Calculations on Zr2TiNb6 (Fmmm) with DFT-r2SCAN yield a density of 7.632 g/cm^3, an average nearest-neighbor distance of 2.816 Å, a lattice parameter a of 4.739 Å, a cell length b of 10.13 Å, a c-axis lattice parameter of 14.28 Å and a mean Ti–neighbor distance (14 nearest neighbors) of 3.112 Å.